According to r2SCAN on HSE06 geometries, C on the O site in B4 zinc oxide (charge -1, spin 1/2, about C1 symmetry, nucleus: Zn with 1 C at 1.97 Å and 3 O at 2.00 to 2.04 Å, 1.97 Å from the atom with the most spin) (remark: the isotropic part lacks core polarization) has an a_iso(⁶⁷Zn) of 45.7 MHz and a ⁶⁷Zn anisotropic hyperfine constant b (A∥ = a + 2b) of 6.36 MHz.